We ran r2SCAN on Mn4Cu3Ga in #123 and found that its theoretical E_gap is 0.00 eV.
We ran r2SCAN+rVV10 on AgCuPO4 in #2 and found that its theoretical E_gap is 0.97 eV.
We ran r2SCAN+U on Ba3Ni2O5 in #64 and found that its theoretical E_gap is 1.21 eV.
When MoBe2C2 in P63/mmc is calculated with HSE06, the theoretical E_gap is 0.17 eV.
We ran r2SCAN+U on MnFe3Sc4O12 in #157 and found that its theoretical E_gap is 1.35 eV.
When CaMgBe4P4 in I-4m2 is calculated with HSE06, the theoretical E_gap is 1.59 eV.
When VAl3C3 in #160 is calculated with PBEsol, the theoretical E_gap is 0.00 eV.
We ran r2SCAN+U+rVV10 on BiNi2AlO6 in #29 and found that its theoretical E_gap is 0.07 eV.
When FeCoSi in #62 is calculated with r2SCAN, the theoretical E_gap is 0.00 eV.
We ran r2SCAN+rVV10 on Ag2Pb2O3 in #139 and found that its theoretical E_gap is 0.57 eV.
When SmCrS3 in #62 is calculated with r2SCAN (remark: 4f levels left out), the theoretical E_gap is 0.65 eV.
We ran r2SCAN on HfPdGe in #62 and found that its theoretical E_gap is 0.00 eV.
We ran r2SCAN+U+rVV10 on NiSb2O4 in #14 and found that its theoretical E_gap is 1.84 eV.
When FeGeS2 in P21/m is calculated with r2SCAN+rVV10, the theoretical E_gap is 0.55 eV.
We ran r2SCAN+rVV10 on Li2BeF4 (FLiBe) in #148 and found that its theoretical E_gap is 8.50 eV.
We ran HSE06 on CuO (cupric oxide) in #15 and found that its theoretical E_gap is 3.25 eV.
When HfZrTi2Mn8 in #8 is calculated with r2SCAN, the theoretical E_gap is 0.00 eV.
When LiSiBO4 in #7 is calculated with r2SCAN, the theoretical E_gap is 7.13 eV.
When Si2BAs in P-42c is calculated with HSE06 with spin-orbit coupling, the theoretical E_gap is 0.19 eV.
We ran r2SCAN on Nb2MoO6 in #14 and found that its theoretical E_gap is 0.47 eV.
We ran HSE06 on Fe2S3 (ferric sulfide) in #36 and found that its theoretical E_gap is 1.66 eV.
We ran r2SCAN+rVV10 on BeCN2 in I-42d and found that its theoretical E_gap is 4.83 eV.
When MgFe2O4 (magnesium ferrite) in #166 is calculated with HSE06, the theoretical E_gap is 3.28 eV.
We ran HSE06 on Al2S3 (aluminium sulfide) in #122 and found that its theoretical E_gap is 4.80 eV. As measured, Al2S3 (wurtzite) has a band gap of 4.1 eV (298 K).